Computed values

Formula	Space group	Case	Theory	Remark	Result
Cu2O	Pn-3m	Sn on Cu's site	HSE06	spin-orbit coupling matters here, and is left out; a charge may not be stable	acceptor ionization energy (0/−) 1.93 eV; (0/−) thermodynamic transition level below the conduction band edge 0.10 eV
HfCl4 on bare, buckled-dimer Si0.5Ge0.5(100) with p(2×2) periodicity	-	molecular adsorption, coverage 0.82 nm⁻²	r²SCAN+rVV10	one random arrangement of the alloy	net Bader charge of the adsorbate -0.30 e; vacuum level shift upon adsorption 0.28 eV
bare C54-TiSi2(001)	-	trimethoxy(propyl)silane adsorbed, 1.57 nm² cell	rev-vdW-DF2//r²SCAN+rVV10	not checked against measurements; a lower, reacted state exists; includes a rearrangement of the surface; the slab has a lower form	molecular adsorption energy (negative if bound) -1.99 eV
Zn-Hf co-doped wurtzite AlN with 8.33% Zn and 8.33% Hf on the cation sites	-	(0001) film, -3% epitaxial strain, one Al40Zn4Hf4N48 SQS supercell, single-domain state	PBEsol	not checked against measurements	elastic stiffness C11 379 GPa; elastic stiffness C12 175 GPa; elastic stiffness C13 124 GPa; elastic stiffness C33 374 GPa; elastic stiffness C44 81 GPa
a-SiO2 with a surface OH coverage of 4.1 per nm²	-	reaction O-H* + Ta(NMe2)5 → O-Ta(NMe2)4* + HNMe2 (Ta(NMe2)5 = pentakis(dimethylamido)tantalum), in-plane cell area 1.45 nm²	r²SCAN+rVV10	this method missed its lab check on barriers; a lower path may exist; one patch of a glass that a learned potential made; the slab has a lower form	energy barrier with respect to the adsorbed state 0.02 eV; apparent activation energy relative to the separated reactants -1.22 eV
zinc-blende InAs	F-43m	Ga on In's site, with the pure elements as reservoirs	rev-vdW-DF2 with HSE06 band edges	not checked against measurements	formation energy (EF = Eg/2) -0.28 eV; lowest-formation-energy charge state at midgap 0.00 e
gaseous IrCp(SMe2)	-	name: (cyclopentadienyl)(dimethyl sulfide)iridium	binary-encounter-Bethe (BEB) theory on Hartree-Fock orbitals with an ωB97M-V threshold	not checked against measurements; Hartree-Fock's electronic state may differ from DFT's; a ground state's spin is unsure	maximum total electron-impact ionization cross section 27.9 Å²; electron energy at the peak of the ionisation cross section 70 eV
the reaction Co(iPr-amd)2(g) + 2 SiH2Cl2(g) → CoSi2(s) + 2 CH3CCH(g) + 4 CH3CN(g) + C2H4(g) + 5 H2(g) + 4 HCl(g)	-	iPr-amd: N,N'-diisopropylacetamidinate	optB88-vdW//rev-vdW-DF2	this method missed its lab check, putting depositions too far uphill	electronic reaction energy ΔEr 11.99 eV; free energy change of the reaction at 200 °C, 1 bar of each gas 1.09 eV; free energy change of the reaction at 300 °C, 1 bar of each gas -0.82 eV; free energy change of the reaction at 400 °C, 1 bar of each gas -2.73 eV
amorphous 5:1:6 indium-gallium-zinc oxide	-	Zn atom (bonded to 4 O; to 5 O without the defect; 2.42 Å from the defect) at an O vacancy (charge +2; the missing O was bonded to 1 In and 3 Zn; nearest metals Zn at 1.8 Å, Zn at 2.4 Å, Zn at 2.5 Å, Zn at 2.9 Å and In at 3.2 Å)	HSE06 on r²SCAN geometries	such values missed their lab check; a learned potential made the glass	C_Q(⁶⁷Zn) 15.6 MHz
gas-phase silyl group transfer between Ta(CH3)3Cl2 and SiH4 producing Ta(SiH3)(CH3)2Cl2 and CH4	-	-	ωB97M-V//ωB97X-D3(BJ)	not checked against measurements	enthalpy of reaction at 298 K -2.7 kJ mol⁻¹; free enthalpy of reaction ΔrG at 100 °C and 1 bar -6.3 kJ mol⁻¹; free enthalpy of reaction ΔrG at 200 °C and 1 bar -7.3 kJ mol⁻¹; free enthalpy of reaction ΔrG at 300 °C and 1 bar -8.3 kJ mol⁻¹; free enthalpy of reaction ΔrG at 400 °C and 1 bar -9.3 kJ mol⁻¹
monoclinic HfO2	P21/c	interstitial Co, charge +3, spin 1, about Ci symmetry, nucleus: O with 1 Co at 1.84 Å and 3 Hf at 2.19 to 2.28 Å, 1.84 Å from the atom with the most spin, mean of 2 alike	r²SCAN on HSE06 geometries	in a test radical the isotropic part was over 25% off the all-electron value	¹⁷O isotropic hyperfine coupling constant -2.84 MHz; b(¹⁷O) in A∥ = a + 2b -3.23 MHz
gas-phase reaction [Al(vinyl)3]2 → 2 Al(vinyl)3	-	-	a collision-limit estimate on CCSD(T)//PBE0-D3(BJ)	not checked against measurements	log10(k∞,max/s⁻¹) at 200 °C 7.8; log10(k∞,max/s⁻¹) at 300 °C 9.6; log10(k∞,max/s⁻¹) at 400 °C 10.9
Rh_2 cluster on a 1T-HfS2 monolayer	-	lowest-energy structure found, surface reactions included	r²SCAN+rVV10	this method missed its lab check; it reacts with the surface, and a lower structure may well be missing	Eb/n relative to isolated adatoms (positive = attractive) 0.63 eV; ΔE per atom relative to bulk metal 0.96 eV; average binding energy per atom of the supported cluster, free-atom reference (positive = bound) 4.83 eV
bare W(110)	-	Mo(C6H6)2 adsorbed on a full inhibitor layer of (dimethylamino)trimethylsilane (bound by SiMe3(NMe2) → SiC5H14N* + ½ H2; 2.0 per nm²), 1.48 nm² cell, gas at 10 Pa	transition-state theory on r²SCAN+rVV10	not checked against measurements; a structure isn't fully relaxed; it binds more strongly between the inhibitors; rates may be too high at low temperature; the adsorbed precursor has a lower state, perhaps behind a barrier; with estimated vibrations	log10 θeq of the intact molecule at 250 °C, neglecting reactions -8.2
dimerized Si(100)-(2×1), θ(H) = 1 ML, one H on every dimer atom	-	reaction Si-H* + SiMe3(OMe) → Si-SiMe3* + MeOH (ligand exchange on a hydrogen-ended surface), in-plane supercell area 1.18 nm²	r²SCAN+rVV10	not checked against measurements	activation energy with respect to the adsorbed reactant 1.98 eV; TS energy vs. separated reactants 1.64 eV; backward barrier from the adsorbed products 1.25 eV; overall activation energy, largest rise from any state to a later one, with desorption included 1.98 eV
Pca21-phase ZrO2 with aluminum on 6.25% of its cation sites, 1.56% of its O sites vacant to compensate and a further 3.12% vacant without compensation	-	σ = 0, Zr30Al2O61 SQS (one configuration), lowest path found for P reversal of 32 f.u., no constraint on the path	r²SCAN+rVV10	the saddle is unconfirmed	volume per cation site (TS) 33.10 Å³; computed Eg (at the transition state) 1.72 eV